Simulation summary

| Formula | Space group | System | Theory | Remark | Result |
|---|---|---|---|---|---|
| Co5Cu | Cm | - | GGA-PBE | - | net spin moment 1.35 Bohr magnetons per atom |
| manganese distannide (MnSn2) | I4/mcm | - | GGA-PBE | - | net spin moment 0.72 Bohr magnetons per atom |
| HfTiS4 | P2/m | 2D sheet, 3L | LDA | - | E_vac − E_VBM 6.18 eV |
| gallium monoselenide (GaSe) | - | 2D sheet | GGA-PBE | - | EA 3.78 eV |
| rh-diindium trioxide(10-11) surface | - | film 9.2 angstroms in thickness | PET-MAD-S 1.6 (machine-learned potential) | - | E_surf 1.73 J m-2 |
| WVO4 | P21 | - | GGA-PBEsol | - | density of electronic states g(E) within roughly 0.4 eV on either side of the Fermi level 0.435 states/eV per atom |
| TiMoSi2 | Pmn21 | (100) surface, 7.9 Å film | GGA-PBEsol | - | E_surf 2.20 J m-2 |
| β-Cu2HgI4 | I-42m | (101) surface, 11.1 Å film | SevenNet-0 (machine-learned potential) | - | E_surf 0.07 J m-2 |
| elemental iron (Fe) | Fm-3m | (001) slab, film 18.7 angstroms in thickness | LDA | doubtful | density of electronic states g(E) within roughly 0.2 eV on either side of the Fermi level 1.776 states/eV per atom |
| copper chromium disulfide (CuCrS2) | R3m | point defect Pb_Cr, sublattice concentration 1/7 | GGA-PBE | - | net spin magnetisation per cell 17 μB; largest local magnetic moment (spin contribution) 3.005 μB |
| cotunnite (plumbous chloride) | Pnma | (010) slab, film 4.5 angstroms in thickness | GGA-PBEsol | - | E_surf 0.09 J m-2 |
| ZrSiC2 | P3m1 | - | GGA-PBEsol | - | cell volume per atom 13.1 Å3/atom |
| TaNbC2 | P4/mmm | point defect Nb_Ta^0, cell size N_atoms = 32 | revTPSS | - | density of electronic states g(E) within roughly 0.4 eV on either side of the Fermi level 0.334 states/eV per atom |
| rutile-type ruthenia(100) surface | - | film 6.7 angstroms in thickness | GGA-PBEsol | - | E_surf 1.70 J m-2 |
| TaWSSe3 | P3m1 | point defect Vac_S^0, 24-atom supercell, referenced to the pure elements | SevenNet-0 (machine-learned potential) | doubtful: it includes the strain energy of another functional's geometry | energy of formation 2.93 eV |
| PbSiGe2 | P-4m2 | - | AM05 | - | density of electronic states g(E) within roughly 0.4 eV on either side of the Fermi level 0.115 states/eV per atom; maximum zone-centre vibrational frequency of the computational cell 352.8 cm^-1; enthalpy of mixing ΔH_mix from the F-43m end members SiGe and PbGe 77.47 meV atom⁻¹ |
| Si3GeSn2(100) surface | I-4m2 | hydrogen-terminated film, 4.1 Å thick | PET-MAD-S 1.6 (machine-learned potential) | - | surface energy γ relative to the bulk crystal and gas-phase H2 0.334 J m-2 |
| PtPdSe4 | P21/c | point defect Cu_Pd, sublattice concentration 1/4 | rev-vdW-DF2 | - | a-axis lattice constant 5.856 Å; b-axis lattice constant 5.949 Å; ΔV/V (per-atom volumes) -3.722 % |
| Pt3S2Se4(010) surface | C2/m | film 16.7 angstroms in thickness | LDA | doubtful: it includes the strain energy of another functional's geometry | E_surf 1.38 J m-2 |
| Cs2HgF4 | I4/mmm | point defect O_F (next to 1 Hg), 1 in every 20, with -1.5% equibiaxial strain parallel to (001) in the ordered crystal's frame | SevenNet-0 (machine-learned potential) | doubtful: it relaxed to a cell whose proportions differ from the given one's by over 8% | substitution energy 3.19 eV |
| CdZn2O3 | P3m1 | - | GGA-PBE | - | a-axis lattice constant 3.383 Å; cell parameter along the c axis 16.76 Å |
| SrCa5SnGeO2 | Amm2 | - | SevenNet-0 (machine-learned potential) | - | B_0 53 GPa |
| Al4P2AsSb(010) surface | Cm | film 4.1 angstroms in thickness | GGA-PBE | - | EA 3.69 eV |
| Hf3ZrTi2N6 | Pm | point defect C_N (site 6 of 6), sublattice concentration 1/12 | LDA | - | density of electronic states g(E) within roughly 0.4 eV on either side of the Fermi level 0.347 states/eV per atom |